compound; system; theory; remark; phonon frequency at 50% thermal conductivity accumulation [THz]; Λ_ph at 50% cumulative κ_ph [nm]
zincblende ZnTe; Te-site Sb, BTE-RTA, T = 300 K, q = -1, n_def = 1e20 cm⁻³, carrier-phonon scattering not included; PBEsol (partly with r²SCAN force constants) + T-matrix and Boltzmann transport; "the same calculation in r2SCAN missed its lab check on dopants that give free carriers; the defect's scattering is probably a little low; the change in the bonds probably reaches beyond the atoms calculated"; 0.90; 590
alpha-Ga2O3; Ga-site Fe, within the relaxation time approximation at 300 K, 1 × 10^20 defects per cm^3, each with charge +2 and 3 unpaired electrons, no scattering by free carriers; r²SCAN + T-matrix and Boltzmann transport; "this method missed its lab check on dopants that give free carriers; the defect's scattering is probably a little low; leaves out scattering by the defect's spin or reorientation"; 2.5; 67
zincblende SiC; interstitial N, within the relaxation time approximation at 300 K, 1 × 10^20 defects per cm^3, each with charge +1 and 2 unpaired electrons, no scattering by free carriers; r²SCAN + T-matrix and Boltzmann transport; "this method missed its lab check on dopants that give free carriers; the defect's scattering is probably a little low; leaves out scattering by the defect's spin or reorientation; may not be converged in the phonon mesh"; 3.0; 1100